[HSE06 at r2SCAN's lattice] wurtzite GaN in P63mc, B on Ga's site next to Mg on Ga's site, charge 0, C1 symmetry, local vibrational mode: the 3rd highest of 9, mostly of atoms other than the defect's B: harmonic wavenumber = 814 cm-1
[r2SCAN+rVV10] H2S-covered zinc-blende ZnS(110) (one molecule per topmost Zn, degree of dissociation into SH and H equal to 1/3), band of the bend of SH bonded to three Zn (the higher in wavenumber of 2 such; one mode per cell) at the reacting site after the step S-H* + HfCl4 → S-HfCl3* + HCl, cell covering 1.2 square nanometres (remark: the product may have lower forms): harmonic wavenumber = 672 cm-1, harmonic wavenumber with D in place of H = 484 cm-1